Calculated properties

According to HSE06, the (10-10) surface of ScAlN2 (R-3m) (5.3 Å film) has a theoretical smallest direct gap of 1.317 eV.

According to PBE+D3, a (0001)-oriented GaInO$_{3}$ surface (R-3, no. 148) (9.4 Å thick film) has a theoretical smallest direct gap of 1.911 eV. Experimentally, bulk GaInO3 (β-Ga2O3 type, C2/m) has a band gap of 3.3 eV (approximate).

According to HSE06@PBE, a (0 1 0)-oriented Al$_{2}$As$_{2}$GaP surface (Imm2, no. 44) (18.0 Å thick film) has a theoretical smallest direct gap of 2.299 eV.

At the PBE level, a (0 0 1)-oriented NbO$_{8}$Sc$_{2}$Ta surface (Immm, no. 71) (6.8 Å thick film) shows a theoretical smallest direct gap of 3.356 eV.